DFT results

the reaction Zr(C2H4)Cp2Cl* → ZrCp2Cl* + C2H4* on Al-terminated D023-ZrAl3(110) was studied in RPBE//rev-vdW-DF2 (remark: this method puts whole depositions too far uphill), where its reaction energy (each species adsorbed separately) equals -0.45 eV.
MoBr2(ads) → MoBr(ads) + Br(ads) on Mo(110) at a Br precoverage of 6.2 nm⁻² (simulation cell of 1.12 nm² in the surface plane) was studied in RPBE//rev-vdW-DF2 (remark: this method puts whole depositions too far uphill; an adsorbed state may be short-lived), where its reaction energy (each species adsorbed separately) equals -0.89 eV.
The reaction W-O + HBr → W-Br + H-O of one molecule with one W-O bond in non-crystalline WO3 (scission of one 1.76 Å bond chosen for its low-energy product, with 5 O around the attacked tungsten and 2 W subtending 126° at the leaving oxygen) was studied in rev-vdW-DF2 on r²SCAN+rVV10 geometries (remark: the same calculation in r2SCAN+rVV10 missed its lab check on reaction energies; a learned potential made the glass; its cells are open ones, with large voids; the search is unsure in glasses with a metal; the molecule splits at another bond first), where its reaction energy (from the free gas and the empty glass, negative if favourable) equals -1.19 eV.
Within rev-vdW-DF2 on r²SCAN+rVV10 geometries, the reaction Ge-O + HBr → Ge-Br + H-O of one molecule with one Ge-O bond in non-crystalline GeO2 (one site chosen for a low-lying TS, d(Ge–O) = 1.75 Å, ∠Ge–O–Ge = 127°, 4 O on the attacked Ge, 2 Ge on the leaving O) (remark: the same calculation in r2SCAN+rVV10 missed its lab check on reaction energies; a learned potential made the glass) is found to have a reaction energy (from the free gas and the empty glass, negative if favourable) of -0.89 eV.
Within rev-vdW-DF2, the reaction Ti(N(CH3)2)2* → Ti(CH3NCH2)(N(CH3)2)* + H* on Si/Ti-terminated Ti5Si3(0001) (remark: this method puts whole depositions too far uphill; the program warned about an electronic state) is found to have a reaction energy (each species adsorbed separately) of -1.70 eV.
Ir(C2H4)* → Ir* + C2H4* on the Al/Ir-terminated IrAl(110) surface with 5.9 AlCl nm⁻² preadsorbed (simulation cell of 1.02 nm² in the surface plane) was studied in RPBE//rev-vdW-DF2 (remark: this method puts whole depositions too far uphill; an adsorbed state may be short-lived), where its reaction energy (each species adsorbed separately) equals 0.69 eV.
the reaction Co(CH2CHCH2)* + H* → Co* + CH3CHCH2* on Co/Si-terminated CoSi2(110) was studied in RPBE//rev-vdW-DF2 (remark: this method puts whole depositions too far uphill), where its reaction energy (each species adsorbed separately) equals -1.08 eV.
The reaction Hf-O + HF → Hf-F + H-O of one molecule with one Hf-O bond in non-crystalline La2Hf2O7 (at one typical bond) was studied in r²SCAN on r²SCAN+rVV10 geometries (remark: the same calculation in r2SCAN+rVV10 missed its lab check on reaction energies; a learned potential made the glass; the search is unsure in glasses with a metal; the attacked bond doesn't fully break), where its reaction energy (from the free gas and the empty glass, negative if favourable) equals -0.01 eV.
The reaction Si-C + H2S → Si-SH + H-C of one molecule with one Si-C bond in amorphous SiOCN network in which 11% of the atoms are hydrogen (simulation cell Si40O40N18C10H14) (representative 1.88 Å bond, attacked Si with 2 O, 1 N and 1 C neighbours, leaving C with 4 Si neighbours at 105°, 111° and 122° to the bond) was studied in r²SCAN+rVV10 (remark: this method missed its lab check on reaction energies; the glass is a bond-switching model), where its reaction energy (from the free gas and the empty glass, negative if favourable) equals 0.80 eV.
Within RPBE//rev-vdW-DF2, the transfer of CH3CH(CH3)NC(CH3)NC(CH3)CH3 from adsorbed Ni(CH3CH(CH3)NC(CH3)NC(CH3)CH3) onto the Al-terminated Ni2Al3(10-11) surface leaving Ni as an adatom (remark: this method puts whole depositions too far uphill) is found to have a reaction energy (each species adsorbed separately) of 0.00 eV.
the CH3OH* → CH3* + OH* step on p-cymene-precovered Ru(0001) (0.6 cymene nm⁻²) (1.59 nm² cell, cymene: p-cymene) was studied in r²SCAN+rVV10//rev-vdW-DF2 (remark: not checked against measurements), where its reaction energy (each species adsorbed separately) equals -0.99 eV.
The reaction O-H* + WCl6 → O-WCl5* + HCl (first ligand exchange) on hydroxylated α-Al2O3(0001) surface with 15.3 nm⁻² of bridging OH (periodic cell with a 1.37 nm² cross section) was studied in RPBE//r²SCAN+rVV10 (remark: not checked against measurements; other bonds change too), where its reaction energy (from the separated reactants to the separated products) equals -0.05 eV, its reaction energy (from the separated reactants to the adsorbed products, before desorption) equals 0.17 eV and its desorption energy of the gaseous product equals -0.23 eV.
Within r²SCAN+rVV10//rev-vdW-DF2, the decomposition step of surface-bound cyclic C(CC)CHCHCHCH to cyclic C(CC)CCHCHCH plus adsorbed H on Al/Ru-terminated RuAl(110) (remark: not checked against measurements; the slab's lower magnetic state isn't used) is found to have a reaction energy (each species adsorbed separately) of -0.19 eV.
Within r²SCAN+rVV10, the reaction Si-O + H2 → Si-H + H-O of one molecule with one Si-O bond in non-crystalline Si4O5N2 (a single typical 1.65 Å bond between the attacked Si (bound to 2 O, 2 N) and the leaving O (bound to 2 Si, bond angle 139°)) (remark: this method missed its lab check on reaction energies; a learned potential made the glass) is found to have a reaction energy (from the free gas and the empty glass, negative if favourable) of 2.01 eV.
Within r²SCAN+rVV10, the reaction CH2CH(CH3)2* → H* + CH2C(CH3)2(g) (β-hydride elimination; the group's β H atom goes to the Ge atom that bore the alkyl) at the two atoms of one dimer (Ge-CH2CH(CH3)2 and Ge-H) on 2×1-reconstructed Ge(001), otherwise H-terminated (2.56 nm² slab cell) (remark: not checked against measurements) is found to have a reaction energy (to the separated products) of 1.40 eV, a reaction energy (to the adsorbed products, before desorption) of 1.15 eV and a desorption energy of the gaseous product of 0.25 eV.
Within optB88-vdW//rev-vdW-DF2, the reaction NO* → N* + O* on Al/Cu-terminated η2-CuAl(001) (axes b < c < a) (remark: not checked against measurements) is found to have a reaction energy (each species adsorbed separately) of -2.60 eV.
the reaction Ta((CH3)3CN)(N(CH3)2)2N* + H* → Ta((CH3)3CN)(N(CH3)2)N* + HN(CH3)2* on N-terminated ε-TaN(10-11) was studied in RPBE//rev-vdW-DF2 (remark: this method puts whole depositions too far uphill), where its reaction energy (each species adsorbed separately) equals 0.04 eV.
Within r²SCAN+rVV10//rev-vdW-DF2, the reaction HfH(cyclo[CCHCHCHCH])* → Hf(cyclo[CCHCHCHCH])* + H* on Hf/N-terminated HfN(100) (remark: this method puts whole depositions too far uphill) is found to have a reaction energy (each species adsorbed separately) of 0.85 eV.
the elementary step Ir(cyclo[CCHCHCHCH])(CO)2(ads) → Ir(CO)2(ads) + cyclo[CCHCHCHCH](ads) on the Ir(100) surface was studied in rev-vdW-DF2 (remark: this method puts whole depositions too far uphill; an adsorbate's ring lies on the surface, and has nearly left its metal), where its reaction energy (each species adsorbed separately) equals 0.52 eV.
the reaction chd* → cyclo[CH2CHCHCHCHCH]* + H* on Rh(111) precovered with 7.9 CO per nm² (1.01 nm² cell, chd: 1,3-cyclohexadiene) was studied in RPBE//rev-vdW-DF2 (remark: not checked against measurements), where its reaction energy (each species adsorbed separately) equals -0.09 eV.
Within HSE06-D3(BJ)//r²SCAN+rVV10, the etch step (*N)Si(OH)3 + H2O(g) → *NH + Si(OH)4(g) (H2O breaking the last Si-N back bond, with a neighbouring group of the surface as the proton's relay; once the site has reacted with 2 H2O) on a-Si3N4 with 4.3 NH2/nm² and 4.3 NH/nm² (Si site with initial Si-O bond lengths of 1.63, 1.64 and 1.64 Å and Si-N of 1.71 Å, cleavage of the 1.71 Å bond, 1.16 nm² surface cell) (remark: not checked against measurements; its edge-sharing tetrahedra may be unusually reactive; one patch of a glass that a learned potential made; one site of one small amorphous model; the surface is metastable, as it has a lower form) is found to have a reaction energy (from the separated reactants to the separated products) of 0.91 eV and a reaction energy (from the separated reactants to the adsorbed products, before desorption) of -0.30 eV.
Within PBE0-D3(BJ) on r²SCAN+rVV10 geometries, the reaction Ge-Se + NH3 → Ge-NH2 + H-Se of one molecule with one Ge-Se bond in non-crystalline GeSe (one representative site, d(Ge–Se) = 2.4 Å, ∠Ge–Se–Ge = 98°, attacked Ge bound to 4 Se, leaving Se to 2 Ge) (remark: the same calculation in r2SCAN+rVV10 missed its lab check on reaction energies; a learned potential made the glass) is found to have a reaction energy (from the free gas and the empty glass, negative if favourable) of 1.13 eV.
the dissociation CH3* → CH2* + H* on the mixed Al/Sc-terminated Al3Sc(111) surface precovered with 8.6 CH3 per nm² (simulation cell of 1.16 nm² in the surface plane) was studied in RPBE//rev-vdW-DF2 (remark: not checked against measurements), where its reaction energy (each species adsorbed separately) equals -0.24 eV.
Within RPBE//rev-vdW-DF2, the reaction CO2* → CO* + O* on Ru/Si-terminated CsCl-type RuSi(110) precovered with 6.2 CO per nm² (simulation cell of 0.97 nm² in the surface plane) (remark: not checked against measurements) is found to have a reaction energy (each species adsorbed separately) of -0.13 eV.